Computed values

## the reaction NH3* → NH2* + H* on Mo(110) precovered with 1.7 PhEt per nm², 1.75 nm² cell, PhEt: ethylbenzene
RPBE//rev-vdW-DF2 results
remark: not checked against measurements; the search may have missed a lower arrangement of the layer
reaction energy at infinite separation of the adsorbed species: -0.73 eV

## slab of Si(111) whose top-layer atoms are each capped with one H, etch step (*Si)3Si• + FNO(g) → (*Si)3SiF + NO(g) (the dangling bond taking F from FNO), 1.15 nm² cell
r²SCAN+rVV10 results
remark: not checked against measurements; other bonds change too
reaction energy from separated reactants to separated products: -2.89 eV
energy of reaction from infinitely separated reactants to surface-bound products prior to desorption: -3.55 eV
E<sub>des</sub> of the gaseous product: 0.66 eV

## reaction HfI* → Hf* + I* on Si-terminated HfSi(210) (axes b < c < a)
optB88-vdW//rev-vdW-DF2 results
remark: this method puts whole depositions too far uphill
reaction energy at infinite separation of the adsorbed species: 0.95 eV

## reaction Ru(tmm)* → Ru* + tmm* on Ru(10-15), tmm: trimethylenemethane
optB88-vdW//rev-vdW-DF2 results
remark: this method puts whole depositions too far uphill
reaction energy at infinite separation of the adsorbed species: -0.06 eV